{"compound": "amorphous Si3N4 surface with 4.3 NH2 nm⁻² and 4.3 NH nm⁻²", "system": "reaction [C5H9O2]* + Hf(NMe2)4 → NMe2* + [C5H9O2]Hf(NMe2)3 (Hf(NMe2)4 = tetrakis(dimethylamido)hafnium) at a full inhibitor layer of pivalic acid (bound by tBuCOOH + NH2* → C5H9O2* + NH3; 3.4 per nm²), cell footprint 1.16 nm², gas pressure set to 10 Pa", "method": "transition-state theory on optB88-vdW//r²SCAN+rVV10", "remark": "not checked against measurements; from a constrained structure, not a true saddle; its edge-sharing tetrahedra may be unusually reactive; one patch of a glass that a learned potential made; other bonds change too; the final products' energy is unknown; the slab has a lower form; with estimated vibrations", "log10 of the net rate per site in s⁻¹, ignoring competing reactions (150 °C)": -65.1, "log10 of the net rate per site in s⁻¹, ignoring competing reactions (250 °C)": -53.9, "log10 of the net rate per site in s⁻¹, ignoring competing reactions (350 °C)": -46.3}